Simulation summary

formula, case, theory, remark, mean length of the stretching bonds [Å]
"hydroxylated α-cristobalite SiO2(101) (single silanols, 4.9 OH/nm²)", "band of the Si-O stretch of O bonded to Al and Si (mixed with the Al-O stretch of O bonded to Al and Si; one mode per cell) at the reacting site after the step O-SiMe3* + Al2Me6 → O-Al2Me5* + SiMe4 (earlier: SiMe3(NMe2) binds at O-H and loses NMe2 as HNMe2), 1.6 nm² cell", DFT (PBEsol), the product may have lower forms, 1.597